crystal  space group  system  functional  remark  formation energy per atom [eV/atom]
In4BP2Sb3  C2  -  GGA-PBEsol  -  0.29
Sr₂Pb₂Mg₂P₂BiSb  Cm  -  BLYP  doubtful: it includes the strain energy of another functional's geometry  -0.61
Co₇GeSi₆  P4/mmm  -  SevenNet-0 (machine-learned potential)  -  -0.41
Na₂BaSrB₂O₆  C2/m  C2/m configuration, 40% heteroatomic pairs  GGA-PBEsol  -  -2.59
SnGeSe  P4/nmm  -  GGA-PBEsol  -  -0.07
Ag₄SnBi  F4̄3m  -  GGA-PBEsol  -  0.03
In2Al2SeS3  C2/m  C2/m order with 60% unlike pairs  MACE-MPA-0 (machine-learned potential)  -  -0.76
Mg2HgCdSe4  P3m1  -  HSE  -  -0.97
Zr₂Pt₆B  Fm3̄m  -  r²SCAN  -  -0.79
MoNbS₄  Pmmn  -  PET-OMAD-S (machine-learned potential)  doubtful: it includes the strain energy of another functional's geometry  -1.06
CdBi2S4  R-3m  -  r²SCAN+D4  doubtful: it includes the strain energy of another functional's geometry  -0.56
Co₅Ag₃  Pmm2  -  GGA-PBEsol  -  0.39
Pd₂CuSn  P4/mmm  -  optB88-vdW  -  -0.35
MoVSSe₃  P3m1  -  SevenNet-l3i5 (machine-learned potential)  doubtful: it includes the strain energy of another functional's geometry  -0.60
CaFeCoC₂  I4̄m2  -  MS-PBEl  -  -0.01
Zr3SiO8  I-42m  -  vdW-DF2  -  -3.59
Ti2W2C3  R-3m  -  PET-OMat-S (machine-learned potential)  -  -0.29
Al₇AsSb₆  I4̄m2  -  HSE  -  -0.32
Ga₂Hf₂O₇  C2/m  -  MACE-MPA-0 (machine-learned potential)  -  -2.75
LiTiPb₂O₆  R3  -  GGA-PBEsol  -  -1.76
SrP6  Fddd  -  GGA-PBEsol  -  -0.20
BaLaCuS₂Se  Cmcm  -  DFT-LDA  doubtful: it includes the strain energy of another functional's geometry  -1.74
AlIn₂GaN₄  I4̄  -  PET-OMat-S (machine-learned potential)  -  -0.45
ZrAuSn  Pnma  -  WC  doubtful: it includes the strain energy of another functional's geometry  -0.53